DFT results

| formula | symmetry | functional | alloy formation enthalpy from the P3m1 parent compounds Ge$_{2}$SnS$_{2}$Se and Ge$_{2}$SnS$_{2}$Te [meV per atom] |
|---|---|---|---|
| Ge4 S4 Se1 Sn2 Te1 | Cm | DFT-HSE06 | 0.892 |